Calculated properties

WC-type niobium nitride (+3% uniaxial deformation along [1-100]) was studied in DFT-PBE (remark: without LO-TO splitting), where its highest Γ-point phonon frequency equals 504 cm-1.